We ran PBEsol on Nd₂CoGe₂ (C2/m) and found that its density ρ is 7.88 g cm⁻³, its E_compound − E_competing phases is 37 meV per atom and its DOS at E_F is 0.84 per eV per atom.